Simulation summary

With LDA, we obtain for SnPtSe<sub>4</sub> (tin platinum selenide) in P2/m, no. 10 a calculated band gap of 0.00 eV.